First-principles data

HSE06 hybrid DFT gives an O vacancy near the interface of amorphous Al2O3 on bixbyite In2O3(001) (4.1 Å into the amorphous Al2O3 from interface 2, at a site bonded to 3 Al) (remark: one site in one model) a total spin magnetization in charge state 0 of 0.00 μB and a R_min(Al-Al) across the vacancy (charge 0) of 2.61 Å.